First-principles data

the reaction Mo(C2H5)* → Mo* + C2H5* on Mo(110)
functional: RPBE//rev-vdW-DF2
remark: this method puts whole depositions too far uphill
reaction energy (each species adsorbed separately): -0.21 eV

bare ruthenium(0001), reaction [C3H7O]* + Hf(NMe2)4 → NMe2* + [C3H7O]Hf(NMe2)3 (Hf(NMe2)4 = tetrakis(dimethylamido)hafnium) at a full inhibitor layer of isopropanol (bound by iPrOH → C3H7O* + ½ H2; 3.8 per nm²), surface cell area 1.57 nm²
functional: optB88-vdW//r²SCAN+rVV10
remark: not checked against measurements
reaction energy (from the separated reactants to the adsorbed products): -0.84 eV

a-SiO2 with a surface OH coverage of 4.1 per nm², reaction O-H* + HfCp(NMe2)3 → O-Hf(C5H5)(NMe2)2* + HNMe2 (HfCp(NMe2)3 = (cyclopentadienyl)tris(dimethylamido)hafnium) at a full inhibitor layer of trimethoxy(propyl)silane (bound by Si(nPr)(OMe)3 + H* → SiC5H13O2* + CH4O; 2.8 per nm²), less one molecule per cell,, surface cell area 1.45 nm²
functional: rev-vdW-DF2//r²SCAN+rVV10
remark: not checked against measurements; one patch of a glass that a learned potential made; the slab has a lower form
reaction energy (from the separated reactants to the separated products): -0.43 eV

surface reaction CH2(ads) + O(ads) → CH(ads) + OH(ads) on Rh(111)
functional: optB88-vdW//rev-vdW-DF2
remark: not checked against measurements
reaction energy (each species adsorbed separately): -0.30 eV